First-principles data

InAuHf [P-6m2] by r2SCAN+rVV10 => atomic volume 19.7 Å³/atom
Al2NiO4 [I4_1/amd], Rh incorporated on the Al sublattice (RhAl), substitution level 1/8 by DFT-r2SCAN (remark: doubtful: the cells may be in different spin or electronic states, so their differences needn't come from the stated change) => substitution energy 3.75 eV
Be3Nb [R-3m], V substituting for Nb (16-fold site), 1 in 12 by DFT-HSE06 => density of states within about 0.4 eV of the Fermi energy 0.218 states/eV per atom
Rh2Si [Pnma], (100) slab, film 8.0 angstroms in thickness by r2SCAN+rVV10 => density of states within about 0.2 eV of the Fermi energy 0.662 states/eV per atom